Crystal; System; Method; Remark; Contribution of the assigned motion to the band [%]
hydroxylated (101) face of α-cristobalite SiO2 with 4.9 OH nm⁻² present as single silanols; "band of the scissor of CH2 bonded to two C (mixed with the bend of CH bonded to two C and Ir; C-C stretch of CH bonded to two C and Ir; 5 modes per cell) at the reacting site after the step O-H* + Ir(EtCp)(cod) → O-Ir(cod)* + EtCpH (cod = 1,5-cyclooctadiene), 1.6 nm² cell"; r2SCAN+rVV10; the product may have lower forms; 67
β-Si3N4(0001) functionalized with NH2 at 6.0/nm² and NH at 6.0/nm²; "band of the N-C stretch of CH3 bonded to N (mixed with the C-C stretch of CH3 bonded to C; the 2nd highest in wavenumber of 3 such; one mode per cell) at the reacting site after the step N-H* + Hf(NEtMe)4 → N-Hf(NEtMe)3* + HNEtMe, 1.5 nm² cell"; r2SCAN+rVV10; the product may have lower forms; 40